Computed values

[r2SCAN+rVV10] HgInPSe (R3m): E_hull = 29 meV per atom, atomization energy per atom = 2.72 eV atom⁻¹, ρ = 6.54 g/cm^3, ΔHf (incl. SOC) = -0.321 eV atom⁻¹
[r2SCAN+rVV10] SbSe (No. 164): mean phonon frequency ⟨ω⟩ for Sb atoms = 96 cm^-1, mean phonon frequency ⟨ω⟩ for Se atoms = 113 cm^-1